1. Cs2PoSeS (space group No. 12): DFT-r2SCAN energy of formation -1.01 eV per atom
2. defect chalcopyrite CdAl2S4 (space group No. 82): DFT-r2SCAN energy of formation -1.17 eV per atom
3. Ba-Rh-Pd-Pt compound BaRhPdPt3 (space group No. 187): DFT-r2SCAN energy of formation -0.45 eV per atom
4. Na4P2S6 (space group No. 12): DFT-r2SCAN energy of formation -1.01 eV per atom